{"formula": "Hf3GeO", "sg": "#63", "xc": "SevenNet-l3i5 (machine-learned potential)", "softest optical mode frequency at q = 0 (negative if unstable) [1/cm]": 65.35}
{"formula": "NaSrCoH6", "sg": "#216", "xc": "DFT (PBEsol)", "softest optical mode frequency at q = 0 (negative if unstable) [1/cm]": 155.7}
{"formula": "Mn5Fe3", "sg": "Cmmm", "xc": "r2SCAN meta-GGA", "remark": "doubtful", "softest optical mode frequency at q = 0 (negative if unstable) [1/cm]": 101.3}
{"formula": "LaGa2", "sg": "P6/mmm", "case": "-3.6% biaxial strain in the (11-20) plane, other dimensions held", "xc": "DFT (PBEsol)", "softest optical mode frequency at q = 0 (negative if unstable) [1/cm]": 60.85}
{"formula": "Li2CN2", "sg": "#139", "case": "-1% biaxial strain in the (001) plane", "xc": "DFT (PBEsol)", "softest optical mode frequency at q = 0 (negative if unstable) [1/cm]": 288.2, "relative permittivity εr (electronic contribution, averaged over directions)": 2.777, "directionally averaged long-wavelength refractive index": 1.667, "birefringence n∥ − n⊥ relative to the optic axis": 0.457}
{"formula": "KNa2AsO4", "sg": "#121", "xc": "DFT (PBEsol)", "softest optical mode frequency at q = 0 (negative if unstable) [1/cm]": 108.8}
{"formula": "PdPtLiZn", "sg": "I4/mmm", "xc": "DFT (PBEsol)", "softest optical mode frequency at q = 0 (negative if unstable) [1/cm]": 91.40}
{"formula": "BaAl2GeO6", "sg": "#148", "xc": "DFT (PBEsol)", "softest optical mode frequency at q = 0 (negative if unstable) [1/cm]": 68.98}
{"formula": "BeHg3SeTe3", "sg": "#38", "xc": "r2SCAN meta-GGA", "softest optical mode frequency at q = 0 (negative if unstable) [1/cm]": 14.28}
{"formula": "ScGaO3", "sg": "R-3", "xc": "DFT (PBEsol)", "softest optical mode frequency at q = 0 (negative if unstable) [1/cm]": 173.0, "relative permittivity εr (electronic contribution, averaged over directions)": 4.560, "directionally averaged long-wavelength refractive index": 2.135, "birefringence n∥ − n⊥ relative to the optic axis": -0.178}
{"formula": "PbZrPI", "sg": "#160", "xc": "MACE-MPA-0 (machine-learned potential)", "remark": "doubtful: it relaxed to a cell whose proportions differ from the given one's by over 8%", "softest optical mode frequency at q = 0 (negative if unstable) [1/cm]": 58.17}
{"formula": "SrCaMgPAs", "sg": "#36", "xc": "PET-OMAD-S+D3(BJ) (machine-learned potential)", "softest optical mode frequency at q = 0 (negative if unstable) [1/cm]": 81.76}
{"formula": "AgCu3Al3", "sg": "#107", "xc": "MACE-MPA-0 (machine-learned potential)", "softest optical mode frequency at q = 0 (negative if unstable) [1/cm]": 85.31}
{"formula": "Al2NiCu2", "sg": "#139", "xc": "MACE-MPA-0 (machine-learned potential)", "softest optical mode frequency at q = 0 (negative if unstable) [1/cm]": 132.7}
{"formula": "Pt7Si", "sg": "#225", "xc": "PET-OMAD-S (machine-learned potential)", "softest optical mode frequency at q = 0 (negative if unstable) [1/cm]": -124.5}
{"formula": "CrPt4RhP", "sg": "#123", "xc": "DFT (PBEsol)", "softest optical mode frequency at q = 0 (negative if unstable) [1/cm]": 68.99}
{"formula": "Pd2AuCoSn4", "sg": "P-3m1", "xc": "MACE-MPA-0 (machine-learned potential)", "softest optical mode frequency at q = 0 (negative if unstable) [1/cm]": 57.89}
{"formula": "In2Ga2N3As", "sg": "#160", "xc": "PET-OMAD-S (machine-learned potential)", "softest optical mode frequency at q = 0 (negative if unstable) [1/cm]": 47.67}
{"formula": "Zn3PbTe4", "sg": "Pm-3m", "xc": "MACE-MPA-0 (machine-learned potential)", "softest optical mode frequency at q = 0 (negative if unstable) [1/cm]": -60.09}
{"formula": "PdNi2", "sg": "#164", "xc": "MACE-MPA-0 (machine-learned potential)", "softest optical mode frequency at q = 0 (negative if unstable) [1/cm]": 97.18}
{"formula": "In4Al2NAs5", "sg": "#156", "xc": "DFT (PBEsol)", "softest optical mode frequency at q = 0 (negative if unstable) [1/cm]": 26.79}
{"formula": "La3Pb7", "sg": "#65", "xc": "r2SCAN meta-GGA", "softest optical mode frequency at q = 0 (negative if unstable) [1/cm]": 27.31}
{"formula": "CuGeF6", "sg": "#163", "xc": "SevenNet-0 (machine-learned potential)", "softest optical mode frequency at q = 0 (negative if unstable) [1/cm]": -31.97}
{"formula": "CaAg6Si2", "sg": "P4/mmm", "xc": "HSE06 hybrid DFT", "softest optical mode frequency at q = 0 (negative if unstable) [1/cm]": 76.15}
{"formula": "Ir7Pt", "sg": "#42", "xc": "GFN1-xTB (tight binding)", "softest optical mode frequency at q = 0 (negative if unstable) [1/cm]": -42.39}
{"formula": "Na2MgSnCl6", "sg": "#146", "xc": "PET-OMat-S (machine-learned potential)", "softest optical mode frequency at q = 0 (negative if unstable) [1/cm]": 70.07}
{"formula": "Ba3Mo2O9", "sg": "#166", "xc": "DFT (PBEsol)", "softest optical mode frequency at q = 0 (negative if unstable) [1/cm]": -146.8, "relative permittivity εr (electronic contribution, averaged over directions)": 5.486, "directionally averaged long-wavelength refractive index": 2.342, "birefringence n∥ − n⊥ relative to the optic axis": -0.170}
{"formula": "CaLaIn4", "sg": "#216", "xc": "DFT (PBEsol)", "softest optical mode frequency at q = 0 (negative if unstable) [1/cm]": 41.06}
{"formula": "LaSc3As4Se4", "sg": "#6", "xc": "MACE-MPA-0 (machine-learned potential)", "softest optical mode frequency at q = 0 (negative if unstable) [1/cm]": 70.78}
{"formula": "InPS3", "sg": "Immm", "xc": "DFT-LDA", "remark": "doubtful: it relaxed to a cell whose proportions differ from the given one's by over 8%", "softest optical mode frequency at q = 0 (negative if unstable) [1/cm]": 20.88}
{"formula": "Sr2UMgO6", "sg": "Fm-3m", "xc": "CHGNet 0.3.0 (machine-learned potential)", "softest optical mode frequency at q = 0 (negative if unstable) [1/cm]": -152.0}
{"formula": "Y2TaNbSn2", "sg": "#115", "xc": "HSE03", "softest optical mode frequency at q = 0 (negative if unstable) [1/cm]": 81.70}